Li18 Pb5 Si3 [P3m1] was studied in PET-OMat-S (machine-learned potential), where its G_VRH equals 16.93 GPa, its Hill Young's modulus E_H equals 42.97 GPa, its c11 equals 54.65 GPa, its c12 equals 27.85 GPa, its c13 equals 7.40 GPa and its c33 equals 84.64 GPa.